[GGA-PBEsol] RbTlS(1 1 0) slab [C2/m], 8.4 Å film: γ_surf = 0.2 J/m²
[r²SCAN] PdAuAg, film with its surfaces parallel to the (100) planes, about 9 Å thick (on the ordered crystal's own axes), with Mg for the outermost Ag: work function Φ = 4.5 eV
[vdW-DF3-opt2] Ag2Cu3Al2 [P3m1], In replacing Al (InAl) (site 3 of 4), 6.25% In: density of states within about 0.4 eV of the Fermi energy = 0.263 states/eV per atom
[r²SCAN] AlIn3SbTe3 [Immm]: theoretical density = 6.392 g/cm3, average nearest-neighbor distance ⟨dNN⟩ = 2.954 Å, a-axis length = 6.091 Å, length of lattice vector b = 6.161 Å, c-axis lattice parameter = 12.13 Å, avg. distance from In to its 6 NNs = 3.073 Å